Q: What does r2SCAN+rVV10 give for orthorhombic antimony trifluoride (Imm2)?
A: The calculated lowest direct energy gap with spin–orbit effects is 5.79 eV.

Task: estimate the DFT-r2SCAN result for orthorhombic O$_{9}$P$_{2}$Sb$_{2}$Zn (P2$_{1}$2$_{1}$2$_{1}$).
Answer: calculated lowest direct energy gap with spin–orbit effects 4.18 eV

Q: What does DFT-r2SCAN give for orthorhombic HgMgS$_{4}$Sn (Imma)?
A: The calculated lowest direct energy gap with spin–orbit effects is 0.89 eV.

Q: What does DFT-r2SCAN give for cubic O$_{8}$SnTe$_{3}$ (Ia$\bar{3}$)?
A: The calculated lowest direct energy gap with spin–orbit effects is 3.79 eV.

Task: estimate the r2SCAN+rVV10 result for NaAgSnBr4 (Imma).
Answer: calculated lowest direct energy gap with spin–orbit effects 2.62 eV

Task: estimate the DFT-r2SCAN result for orthorhombic C$_{3}$HgN$_{3}$O$_{3}$Rb (Pnma).
Answer: calculated lowest direct energy gap with spin–orbit effects 3.86 eV

Task: estimate the DFT-r2SCAN result for tetragonal O$_{12}$P$_{4}$PbRb$_{2}$ (I$\bar{4}$).
Answer: calculated lowest direct energy gap with spin–orbit effects 4.78 eV

Q: What does r2SCAN+rVV10 give for monoclinic I$_{8}$Pb$_{3}$Tl$_{2}$ (C2/m)?
A: The calculated lowest direct energy gap with spin–orbit effects is 2.15 eV.

Task: estimate the r2SCAN+rVV10 result for RaAsS3 (P21/c).
Answer: calculated lowest direct energy gap with spin–orbit effects 2.62 eV

Q: What does DFT-r2SCAN give for CaBiO3 (P21/c)?
A: The calculated lowest direct energy gap with spin–orbit effects is 1.52 eV.

Task: estimate the DFT-r2SCAN result for rhombohedral Bi$_{2}$InO$_{6}$Sc (R3).
Answer: calculated lowest direct energy gap with spin–orbit effects 3.26 eV

Q: What does DFT-r2SCAN give for CuIrS2 (P2/m)?
A: The calculated lowest direct energy gap with spin–orbit effects is 0.49 eV.

Task: estimate the r2SCAN+rVV10 result for rhombohedral Br$_{6}$CaIn$_{2}$Sn (R3).
Answer: calculated lowest direct energy gap with spin–orbit effects 2.93 eV

Q: What does r2SCAN+rVV10 give for monoclinic BiLi$_{2}$SbTe$_{4}$ (P2/m)?
A: The calculated lowest direct energy gap with spin–orbit effects is 0.49 eV.

Task: estimate the DFT-r2SCAN result for Li3AcP2 (P-3m1).
Answer: calculated lowest direct energy gap with spin–orbit effects 1.21 eV

Task: estimate the r2SCAN+rVV10 result for rhombohedral CdCs$_{2}$Rb$_{2}$Sb$_{2}$ (R$\bar{3}$m).
Answer: calculated lowest direct energy gap with spin–orbit effects 0.98 eV

Q: What does r2SCAN+rVV10 give for tetragonal CeCl2Se2Tl2 (I4/mmm)?
A: The calculated lowest direct energy gap with spin–orbit effects is 0.55 eV.

Task: estimate the DFT-r2SCAN result for triclinic HfN$_{4}$Sr$_{4}$ (P$\bar{1}$).
Answer: calculated lowest direct energy gap with spin–orbit effects 1.37 eV

Task: estimate the r2SCAN+rVV10 result for LiMgSeI (R3m).
Answer: calculated lowest direct energy gap with spin–orbit effects 3.46 eV

Task: estimate the r2SCAN+rVV10 result for rhombohedral ClIInTl (R3m).
Answer: calculated lowest direct energy gap with spin–orbit effects 1.62 eV

Q: What does DFT-r2SCAN give for Rb3NaPbO4 (P21/c)?
A: The calculated lowest direct energy gap with spin–orbit effects is 2.18 eV.

Q: What does r2SCAN+rVV10 give for CaGa2I6 (R3)?
A: The calculated lowest direct energy gap with spin–orbit effects is 2.80 eV.

Task: estimate the r2SCAN+rVV10 result for monoclinic Br$_{4}$KMgTl (P2$_{1}$/m).
Answer: calculated lowest direct energy gap with spin–orbit effects 4.24 eV

Task: estimate the r2SCAN+rVV10 result for monoclinic Ba$_{6}$Bi$_{3}$P (P2$_{1}$/c).
Answer: calculated lowest direct energy gap with spin–orbit effects 0.56 eV